Calculated properties

[PBEsol on HSE06 geometries] w-aluminum nitride, (V_Al + Hᵢ) complex, charge 0, spin 1, about Cs symmetry, nucleus: Al with 4 N at 1.87 to 1.89 Å, 1.89 Å from the atom with the most spin, mean of 2 alike: quadrupole coupling eQVzz/h of ²⁷Al = 3.18 MHz, net spin on the atom (in its Voronoi cell) = 0.005 electrons
[transition-state theory on optB88-vdW//r²SCAN+rVV10 (no better than guessing on published processes)] uncovered TiC(100) compared with amorphous SiO₂ having an OH density of 4.1 nm⁻², initial uptake of HfCl4 after the inhibitor butanethiol (100 Pa; a full layer wherever it stays), gas-phase precursor at a pressure of 10 Pa (remark: r2SCAN+rVV10 missed its lab check on sticking probabilities; first steps on ideal surfaces, not a film's selectivity; one patch of a glass that a learned potential made; the slab has a lower form; this approach missed its lab check on selectivity): log10 of the uptake rate on TiC(100) over that on SiO2 (150 °C) = 0.0, log10 of the uptake rate on TiC(100) over that on SiO2 (250 °C) = 0.0, log10 of the uptake rate on TiC(100) over that on SiO2 (350 °C) = 0.1
[HSE06-D3(BJ)//r²SCAN+rVV10] amorphous Si₃N₄ surface with 4.3 NH₂ nm⁻² and 4.3 NH nm⁻², reaction N-H* + SiH2I2 → N-SiH2I* + HI, 1.16 nm² supercell (remark: r2SCAN+rVV10 missed its lab check on barriers; its edge-sharing tetrahedra may be unusually reactive; one patch of a glass that a learned potential made; the adsorbed molecule has a nearly broken bond; the slab has a lower form): activation barrier (from the adsorbed state) = 0.44 eV
[RPBE] Σ37 (750)[001] symmetric tilt grain boundary in bcc Mo (remark: the same calculation in r2SCAN missed its lab check): grain boundary energy = 1.557 J/m²
[r²SCAN + defect scattering theory] Rh (rhodium) (Fm-3m, no. 225), Cr_Rh (remark: it's magnetic in only some functionals): residual resistivity in the dilute limit = 1.46 μΩ cm per at.%
[rev-vdW-DF2] outward diffusion of O at the Cu(111) surface, 2.0 O atoms/nm², from its most stable site 2.15 to 4.3 Å deep to that up to 2.15 Å deep: overall barrier (without zero-point energy) = 0.86 eV, zero-point correction to the barrier = 0 eV, rate prefactor (300 °C) = 4.6e+12 s⁻¹
[r2SCAN] Hf₀.₅Zr₀.₅O₂:Ge (Pca2₁, Ge on 6.25% of cation sites), unstressed, one Hf₁₅Zr₁₅Ge₂O₆₄ special quasi-random structure, single-domain, long axis labelled 1, positive 3 along the polarization relative to the fluorite parent phase (remark: not checked against measurements): piezoelectric constant e33 = -1.75 C/m², piezoelectric constant e31 = -2.86 C/m², piezoelectric constant e32 = -1.84 C/m², piezoelectric constant e15 = -0.56 C/m², piezoelectric constant e24 = 0.85 C/m²
[HSE06] regular Si-O bond near the interface of monoclinic HfO2(001) on amorphous SiO2, 0.6 Å into the amorphous SiO2 from interface 1, total charge 0, reaction: Si-O + H2 → Si-H + H-O (remark: one path at one site in one model; the bonds that change differ from those named; may include a change elsewhere in the stack; not checked against measurements): energy of the initial state relative to the neutral site alone and H2 in the gas = 0.02 eV, energy of the final state relative to the neutral site alone and H2 in the gas = 1.05 eV